Computed values

Task: estimate the r2SCAN+rVV10 result for hexagonal Pd2Ge (space group P-62m).
Answer: density of states within about 0.4 eV of the Fermi level 0.242 states/eV per atom

Q: What does LDA give for the (101) surface of HfSb2 (space group I4/mcm) (11.3 Å film)?
A: The work function is 4.60 eV.

Task: estimate the mTASK result for the Pd₄HfSc₃(112̄0) surface (space group R3̄m) (6.9 Å thick film).
Answer: work function 3.03 eV

Q: What does r2SCAN give for a lead dopant on an aluminum site (Pb_Al) in AlBa₃O₅ (space group I4/mcm) (1 out of 8)?
A: The density of states within about 0.4 eV of the Fermi level is 0.765 states/eV per atom.

Task: estimate the PET-OMat-S (machine-learned potential) result for Zr4C2SbS (space group P-6m2) (remark: without LO-TO splitting).
Answer: highest zone-center phonon frequency 545 cm-1

Q: What does RPA@PBEsol give for Mo3Co5 (space group Cmmm) (remark: doubtful: it includes the strain energy of another functional's geometry)?
A: The formation energy is 0.14 eV/atom.

Task: estimate the WC result for the Sn₄AuPd₂(0001) surface (space group R3̄m) (9.2 Å thick film).
Answer: work function 4.12 eV

Task: estimate the r2SCAN result for a (001)-oriented film of Al₄NiSc₂Si₂ (thickness: approx. 9 Å, indexing: ordered cell).
Answer: density of states within about 0.2 eV of the Fermi level 0.621 states/eV per atom

Q: What does PBEsol give for an arsenic dopant on a tellurium site (As_Te) (site 5 of 5) in Hg₂Cd₄SeTe₅ (space group P3m1) (1 out of 15)?
A: The substitution energy is 0.98 eV.

Q: What does PET-MAD-S 1.6 (machine-learned potential) give for SnTi₂N (space group R3m) (remark: without LO-TO splitting)?
A: The highest zone-center phonon frequency is 517 cm-1.

Q: What does r2SCAN give for the GaPd₅Pt₆(001) surface (space group Immm) (5.8 Å thick film)?
A: The mean distance to the nearest neighbour is 2.692 Å, the distance between the film's outermost nuclei is 4.048 Å and the shortest distance between two atoms is 2.641 Å.

Q: What does r2SCAN give for a neutral boron monovacancy (V_B) (site 2 of 2) in Al₂InB₂As₅ (space group P1) (30-atom simulation cell)?
A: The mean outward shift of the defect site's first shell of neighbours is -0.254 Å and the largest shift of a host atom is 1.748 Å.

Q: What does r2SCAN give for the AuCs₃Ge₄(001) surface (space group Pmmn) (12.2 Å thick film)?
A: The surface energy is 0.42 J/m2.

Q: What does r2SCAN+D3(BJ)-ATM give for Au₂RbCsO₂ (space group Immm)?
A: The volume is 25.1 Å³/atom.

Task: estimate the BEEF-vdW result for a cadmium dopant on a copper site (Cd_Cu) (site 5 of 5) in Cu₇Ag (space group P2/m) (1 out of 28).
Answer: density of states within about 0.4 eV of the Fermi level 0.287 states/eV per atom

Task: estimate the mBEEF result for Ni₂PtB (space group Cmcm).
Answer: formation energy -0.23 eV/atom

Q: What does PBEsol give for NiGeO3 (space group R-3)?
A: The largest spin moment on one atom is 1.568 μB.

Q: What does r2SCAN+D3(BJ)-ATM give for Nb₂TaTiN₄ (space group P4mm)?
A: The density of states within about 0.2 eV of the Fermi level is 0.422 states/eV per atom.

Task: estimate the HSE06 result for neutral gold on the palladium site (Au_Pd) in AuPdRhZr (space group Pmmm) (32-atom simulation cell) (remark: doubtful: the average over energy may be far from the value at the Fermi level itself, and can even change the other way).
Answer: density of states within about 0.4 eV of the Fermi level 0.403 states/eV per atom

Q: What does r2SCAN+SOC give for a neutral sulfur monovacancy (V_S) in ZrHfCS (space group R3m) (28-atom supercell, elemental reference states) (remark: doubtful: it includes the strain energy of another functional's geometry)?
A: The formation energy is 4.66 eV.

Q: What does LDA give for the neutral palladium self-interstitial (Pdᵢ) in cubic Pd₃Np (32-atom simulation cell)?
A: The density of states within about 0.4 eV of the Fermi level is 2.060 states/eV per atom, the net spin moment of the cell is 0.000 μB and the largest spin moment on one atom is 3.218 μB.

Task: estimate the vdW-DF2 result for Al₄NiPtAgIr (space group Amm2).
Answer: density of states within about 0.4 eV of the Fermi level 0.332 states/eV per atom

Task: estimate the optB88-vdW result for a neutral iridium monovacancy (V_Ir) in IrTi₂Ge₂ (space group P4/mnc) (40-atom simulation cell).
Answer: density of states within about 0.4 eV of the Fermi level 0.744 states/eV per atom

Task: estimate the HSE06 result for the Cu₂NiPd(112̄0) surface (space group R3̄m) (3.9 Å thick film) (remark: doubtful: it includes the strain energy of another functional's geometry).
Answer: surface energy 1.49 J/m2

Q: What does r2SCAN+rVV10 give for CrTl₂F₆ (space group P3̄m1)?
A: The theoretical band gap is 0.00 eV.

Q: What does HSE06 give for the Ge₃Si₂C(100) surface (space group I4̄m2) (d_slab = 5.5 Å, hydrogen termination)?
A: The electron affinity is 3.33 eV.

Q: What does optPBE-vdW give for Cu₅Ta (space group P4/mmm) (remark: doubtful: it includes the strain energy of another functional's geometry)?
A: The formation energy is 0.08 eV/atom.

Q: What does HSE06 give for Ga₄Ru₄CaSr₇ (space group R3m)?
A: The density of states within about 0.4 eV of the Fermi level is 0.569 states/eV per atom and the energy of mixing from Sr2RuGa and Ca2RuGa in the R3m structure is 0.376 meV/atom.

Task: estimate the PBEsol result for the PbBrI(100) surface (space group Pnma) (8.7 Å thick film).
Answer: surface energy 0.13 J/m2

Q: What does LDA give for the SnPbMgSe₃(112̄0) surface (space group P3m1) (4.1 Å thick film)?
A: The electron affinity is 3.62 eV.

Q: What does r2SCAN give for a chlorine dopant on a sulfur site (Cl_S) in MoWSSe₃ (space group Pmm2) (1 out of 8) (remark: doubtful: it includes the strain energy of another functional's geometry)?
A: The substitution energy is 1.16 eV.

Q: What does LDA give for a two-dimensional crystal of In₂Sb₂S₃Te₃ (space group Pm) (number of layers: 1) (remark: doubtful)?
A: The work function is 5.43 eV.